Calculated properties

With SevenNet-l3i5 (machine-learned potential), we obtain for Al3CuNiPt (P4mm) a mean atomic volume of 13.4 Å³/atom.

With DFT-PBE, we obtain for the HfN2Ta(11-20) surface (P-6m2) (6.1 Å thick film) a surface energy per unit area of 2.27 J/m².

Calculations on a sheet of VSeTe (P-3m1) (2 layers) with DFT (LDA) (remark: doubtful: it includes the strain energy of another functional's geometry) yield a cleaving energy of 0.22 J/m².

With PBEsol+D3, we obtain for the CuPt-type As2GaIn(11-20) surface (8.3 Å thick film) a calculated minimum direct energy gap of 1.152 eV. Experimentally, bulk Ga0.5In0.5As (alloy, F-43m) has a band gap of 0.81 eV.

With r2SCAN+SOC, we obtain for neutral v(Mo) in Mo2Si6Ti (C222) (supercell of 36 atoms) a DOS within ~0.4 eV of EF of 0.348 states/eV per atom.

With DFT-PBEsol, we obtain for O8Si3Sn (C2) a bulk modulus K of 11 GPa.

With DFT-r2SCAN, we obtain for a 2D sheet of CdI2-type Cl2Mg (1L) an electron affinity (EA) of 1.75 eV.

Calculations on neutral In(Al) in Al2GaIn3P6 (P-4m2) (supercell of 24 atoms) with DFT-HSE06 yield a calculated widest DOS gap near the Fermi level EF of 2.039 eV and a calculated energy separation between the highest filled and lowest empty states of 2.039 eV.

With DFT-HSE06, we obtain for a 2D sheet of Hf4Se5Te3 (remark: doubtful: it includes the strain energy of another functional's geometry) an enthalpy of mixing from the two-dimensional end members HfSe2 and HfTe2 of the same structure type of 6.750 meV/atom.

Calculations on a 2D sheet of HfS4Zr (C2/m) (2 layers thick) with PBE0@PBE yield a calculated electronic band gap of 2.63 eV.

With DFT-PBEsol, we obtain for the (110) surface of IrO2 (Pa-3) (8.6 Å film) a surface energy per unit area of 2.24 J/m².

Calculations on the CdPbSSe(11-20) surface (P3m1) (8.1 Å thick film) with r2SCAN+rVV10 yield a calculated electronic band gap of 1.73 eV.

With DFT-PBEsol, we obtain for neutral v(Ti) in O4TaTi (Cmmm) (supercell of 24 atoms) (remark: doubtful) a DOS within ~0.4 eV of EF of 0.000 states/eV per atom.

Calculations on hexagonal Ge2Sb2Te5 (P-3m1) with PBE+D2 yield a calculated widest DOS gap near the Fermi level EF of 0.258 eV and a calculated energy separation between the highest filled and lowest empty states of 0.258 eV. Measurements on Ge2Sb2Te5 (P-3m1) find an optical gap of 0.5 eV (hexagonal).

Calculations on a (10-10) slab of Mg2O3Zn (~10 Å thick ({211} of the parent cubic lattice), outermost Mg replaced by Ca) with DFT-PBEsol yield a VBM depth below vacuum of 2.87 eV.

With DFT-PBE, we obtain for the (010) surface of PtPdSi2 (Pmc21) (11.9 Å film) a vacuum work function of 4.84 eV.